DFT results

PBE0 run on elpasolite AgBiCl6Cs2, ε_biax = -0.8% in the (001) plane finished: computed direct gap Eg,dir = 4.530 eV
BEEF-vdW run on Ba3Cu2O5Sc2Te2 (space group I4/mmm, no. 139) finished: computed direct gap Eg,dir = 1.521 eV